First-principles data

formula	space group	theory	K_0 [GPa]
orthorhombic NiCsH	Cmcm	HSE06	18